Ag1 Ga2 Ti1 (P-6m2, hexagonal) was studied in DFT (PBEsol), where its electrical resistivity at 300 K equals 29.6 micro-ohm cm.

bct tin (I4/mmm, tetragonal) was studied in r2SCAN meta-GGA, where its ab-plane ρ × λ equals 5.775 10⁻¹⁶ Ω m² and its ρλ product along [001] equals 6.863 10⁻¹⁶ Ω m².